[DFT-r2SCAN] corundum divanadium trioxide [No. 167]: largest single-site spin moment (m_max) = 1.230 μ_B [experiment: ordered moment 1.2 μB (for V)]
[DFT-PBE] GeSi3 [No. 12], +0.75% uniaxial strain along [100]: unit-cell parameter a = 13.10 angstrom, cell parameter along the b axis = 3.917 angstrom, unit-cell parameter c = 6.775 angstrom, calculated density = 3.047 g/cm³, nearest-neighbor distance averaged over all atoms = 2.390 angstrom, minimum distance from Ge to its nearest neighbors = 2.414 angstrom
[DFT-PBE] Ba2FeNbO6 [Amm2], -0.5% biaxial strain in the (001) plane: unit-cell parameter a = 8.431 angstrom, cell parameter along the b axis = 5.691 angstrom, unit-cell parameter c = 5.739 angstrom, calculated density = 6.264 g/cm³, nearest-neighbor distance averaged over all atoms = 2.143 angstrom, minimum distance from Fe to its nearest neighbors = 2.016 angstrom
[DFT-r2SCAN] GaBN2 [R3m], at 10 GPa: (V − V_0)/V_0 = -3.695 %
[DFT-PBE] ScB5N6 [No. 156]: hole eff. mass (directional harmonic avg.) = 0.798 m_0
[DFT-PBE] ZrNb3 [No. 65]: volume per atom = 19.2 Å³ per atom
[DFT-PBEsol] InAlSb2 [No. 166]: volume per atom = 25.3 Å³ per atom
[DFT-PBEsol] TiZr2NbSi4 [No. 47], -2.4% biaxial strain in the (001) plane: unit-cell parameter a = 3.630 angstrom, cell parameter along the b axis = 4.460 angstrom, unit-cell parameter c = 7.784 angstrom, calculated density = 5.740 g/cm³, nearest-neighbor distance averaged over all atoms = 2.627 angstrom, minimum distance from Si to its nearest neighbors = 2.578 angstrom
[PET-OMat-S (machine-learned potential)] Li2FeP2Te6 [No. 149]: lowest ω_opt(Γ) (< 0 if imaginary) = 36.51 1/cm
[rev-vdW-DF2] Sn2Ge2SeS2Te [No. 6], -0.8% uniaxial strain along [001]: unit-cell parameter a = 4.670 angstrom, cell parameter along the b axis = 3.990 angstrom, unit-cell parameter c = 11.07 angstrom, calculated density = 5.260 g/cm³, nearest-neighbor distance averaged over all atoms = 2.592 angstrom, minimum distance from Te to its nearest neighbors = 2.895 angstrom
[DFT-PBE] IrCo4Al7 [No. 47]: unit-cell parameter a = 4.169 angstrom, cell parameter along the b axis = 5.288 angstrom, unit-cell parameter c = 8.130 angstrom, calculated density = 5.714 g/cm³, nearest-neighbor distance averaged over all atoms = 2.427 angstrom
[DFT-PBE] indium mononitride [No. 216]: S-wave velocity of the polycrystalline material = 2.807 km/s, elastic Debye temperature θ_D = 371.1 K [experiment: InN (P63mc): Debye temperature 660 K (calorimetric, fit over narrow temperature range, heat capacity Debye fit)]